{"formula": "solid Ce(C13H23)3 (C13H23 has SMILES C=C(C=C([CH2-])C(C)(C)C)C(C)(C)C)", "case": "molecular crystal, space group P-1, 2 formula units per primitive cell", "xc": "rev-vdW-DF2", "mean Ce-C bond length [Å]": 2.882, "shortest intermolecular H···H distance [Å]": 2.20, "shortest intermolecular C···H distance [Å]": 2.82, "shortest intermolecular C···C distance [Å]": 3.63}